Simulation summary

oxygen vacancy with incorporated selenium near the interface of amorphous SiO₂ on amorphous InGaZnO₄, model 2, 0.5 Å into the amorphous InGaZnO4 from interface 1 / DFT-r2SCAN (remark: one site in one model; shallow levels aren't counted; includes a wider rearrangement of the stack) / preferred charge state for a Fermi level at the valence band top of amorphous InGaZnO₄ 2 e / stable charge q with the Fermi energy at the amorphous InGaZnO₄ conduction-band edge 0.00 e